Computed values

tetragonal LuMo2Si2 (I4/mmm, #139) / PBEsol / N(E) within ~0.2 eV of E_F: 0.823 states/eV per atom
tetragonal Zr2AuGa (P4/mmm, #123) / AM05 / N(E) within ~0.2 eV of E_F: 0.773 states/eV per atom / mean magnitude of the group velocity on the Fermi surface: 4.127 10⁵ m/s
orthorhombic La2PdSi3 (Pmm2, #25) / PBEsol / N(E) within ~0.2 eV of E_F: 0.420 states/eV per atom / polycrystalline shear modulus in the Voigt-Reuss-Hill approximation: 53.26 GPa / E_Hill: 135.1 GPa / ν (Hill average): 0.268 / longitudinal sound velocity v_l (polycrystalline): 5.253 km/s / transverse sound velocity v_t of the polycrystalline aggregate: 2.955 km/s
Te2Se (Cmcm) / HLE17 / N(E) within ~0.2 eV of E_F: 0.693 states/eV per atom
Tl2Au2Se3S (Amm2) / r²SCAN+SOC / N(E) within ~0.2 eV of E_F: 0.046 states/eV per atom
eta-Ti3N2 (R-3m, #166), at p = 5 GPa / LDA / N(E) within ~0.2 eV of E_F: 0.519 states/eV per atom
tetragonal CuZn3 (I4/mmm, #139) / PBEsol / N(E) within ~0.2 eV of E_F: 0.238 states/eV per atom / mean magnitude of the group velocity on the Fermi surface: 10.98 10⁵ m/s / ħω_p (directional average): 8.949 eV / basal-plane Drude plasma energy ħω_p: 9.089 eV / free-carrier plasma energy in the c direction: 8.663 eV / directionally averaged resistivity–mean free path product: 8.559 10⁻¹⁶ Ω m²
orthorhombic Zr2PdSi2 (Immm, #71) / r²SCAN+SOC / N(E) within ~0.2 eV of E_F: 0.570 states/eV per atom